Computed values

rev-vdW-DF2 on r2SCAN+rVV10 geometries gives the reaction Si-H + NH3 → Si-NH2 + H2 of one molecule with one Si-H bond in amorphous hydrogenated silicon nitride (SiN:H) with 20 atomic percent hydrogen (simulation cell Si$_{44}$N$_{62}$H$_{26}$) (one bond (1.48 Å) selected as representative, nearest neighbors of the attacked Si: H 1.48 Å, N 1.71 Å, N 1.75 Å, N 1.75 Å, leaving H bonded to 1 Si) (remark: not checked against measurements; the glass is a bond-switching model) an insertion energy of the intact molecule from the gas phase to a site beside the bond in the empty glass of 0.00 eV.

r2SCAN-D4//ωB97X-D3(BJ) gives the pre-reaction complex of the gas-phase protolysis RhCl3 + CH3OH → Rh(CH3O)Cl2 + HCl (spin singlet) (remark: not checked against measurements; a ground state's spin is unsure) an enthalpy at 298 K with respect to the infinitely separated reactants of -102.2 kJ mol⁻¹.

HISS gives H_i in low-density a-InGaZnO$_4$ (ρ = 5.24 g/cm³) (remark: a learned potential made the glass; not checked against measurements; in r2SCAN it would probably ionise first at some sites) a standard deviation among sites of the lowest barrier to a single H jump between cations, q = -1 of 0.32 eV.

transition-state theory on rev-vdW-DF2//r2SCAN+rVV10 (no better than guessing on published processes) predicts that the initial uptake of HfCl4 after the inhibitor butanethiol (100 Pa; a full layer wherever it stays) on clean TiC(100) versus amorphous SiO$_2$ with a surface OH density of 4.1 per nm² (10 Pa precursor partial pressure) (remark: this method missed its lab check on sticking probabilities; first steps on ideal surfaces, not a film's selectivity; one patch of a glass that a learned potential made; the slab has a lower form; this approach missed its lab check on selectivity) has a log₁₀ of the uptake selectivity ratio, TiC(100) over SiO$_2$, at 150 °C of 0.1, a log₁₀ of the uptake selectivity ratio, TiC(100) over SiO$_2$, at 250 °C of 0.4 and a log₁₀ of the uptake selectivity ratio, TiC(100) over SiO$_2$, at 350 °C of 1.

DFT-LDA gives wurtzite-structure AlN ((0001)-oriented film, +3% biaxial strain) (remark: the same calculation in r2SCAN+rVV10 missed its lab check) a high-frequency dielectric constant perpendicular to the c axis of 4.54 and an ε∞ (E ∥ c) of 4.72.

ωB97M-V/SMD//B3LYP-D4 with 12 explicit outer waters and a learned potential's vibrations predicts that the aqueous conversion of [Ta(C2O4)(OH)4]⁻ (octahedral, singlet, ligand bound by 2 carboxyl O) to [TaO(C2O4)(OH)2(H2O)]⁻ (octahedral, singlet, ligand bound by 2 carboxyl O) (balanced by liquid water; ligand, in any protonation state: oxalate) (remark: not checked against measurements; unsure by about 10 kJ/mol) has a ΔG⦵ at 25 °C of 5.0 kJ mol⁻¹.

r2SCAN+rVV10 gives wurtzite AlN alloyed with Mg and Ti at 16.7% and 16.7% of the cation sites, respectively (cell and ions relaxed to zero stress, one Al$_{32}$Mg$_8$Ti$_8$N$_{48}$ SQS cell, single ferroelectric domain) (remark: this method missed its lab check) a d33 of 11.2 pm/V, a d31 of -4.1 pm/V, a d15 of -2.2 pm/V and an effective d33,f of a film clamped by its substrate, along c of 7.33 pm/V.

r2SCAN+rVV10 predicts that B2H6 adsorbed on hydroxylated wurtzite ZnO(10-10), with 3.0 terminal OH, 3.0 bridging OH and 3.0 H2O per nm² (coverage 0.75 per nm², intact) (remark: at best metastable, as a reacted form is lower in r2SCAN+rVV10) has a q$_{ads}$ (Bader, net) of 0.00 e and a vacuum level shift ΔE$_{vac}$ due to adsorption of 0.01 eV.

binary-encounter-Bethe (BEB) theory on Hartree-Fock orbitals with an ωB97M-V threshold predicts that gaseous ZnH(hmds) (name: (bis(trimethylsilyl)amido)hydridozinc) (remark: not checked against measurements) has a Maxwellian-averaged ionization rate coefficient at an electron temperature of 2 eV of 5.9e-16 m³/s, a Maxwellian-averaged ionization rate coefficient at an electron temperature of 3 eV of 4.9e-15 m³/s, a Maxwellian-averaged ionization rate coefficient at an electron temperature of 5 eV of 3.4e-14 m³/s and a Maxwellian-averaged ionization rate coefficient at an electron temperature of 10 eV of 1.9e-13 m³/s.

optB88-vdW//rev-vdW-DF2 gives CH$_3$F/Pt(111) (remark: the same calculation in rev-vdW-DF2 missed its lab check) a binding energy to the surface (negative if bound) of -0.27 eV and an E$_f$ [CH$_4$(g)/HF(g)/H$_2$(g) reference] of 0.80 eV.

r2SCAN meta-GGA gives monoclinic ZrO$_2$, space group P21/c, with Si substituted on 6.25% of the cation sublattice (coherent with the (111) plane of the polar phase at +3% biaxial strain, in its own most stable orientation, one SQS supercell (Zr$_{30}$Si$_2$O$_{64}$)) (remark: not checked against measurements) a mean static dielectric constant at fixed strain of 21.1, an ε$_⊥$ at constant strain (long axis ≈55°, twofold axis ≈55° to the film normal, normal within the obtuse monoclinic angle) of 20.8, a tr(ε$_∞$)/3 of 4.85, an ε$_{min}$^S (static, smallest principal value) of 17.0, an intermediate principal static dielectric constant at constant strain of 22.0 and a largest principal static dielectric constant at fixed strain of 24.4.

CCSD(T)//ωB97X-D3(BJ) predicts that the gas-phase oxidative addition Ru(CH2CHCHCH2)(CO)2 + NH3 → RuH(CH2CHCHCH2)(NH2)(CO)2 (remark: the same calculation in ωB97M-V missed its lab check on transition metals' reaction enthalpies; a species has a lower, rearranged form) has a molar reaction enthalpy Δ$_r$H at T = 298 K of 30.6 kJ mol⁻¹.